Simulation summary

compound; symmetry; method; shear modulus [GPa]; Young's modulus [GPa]
AlSiCN; P3m1, #156; r2SCAN meta-GGA; 157; 380
ZrTi4InGaC3; R3m, #160; r2SCAN meta-GGA; 115; 275
Sc2Zr3N6; C2/m; r2SCAN meta-GGA; 130; 319
CsNi2Ge2; I4/mmm, #139; r2SCAN meta-GGA; 8; 23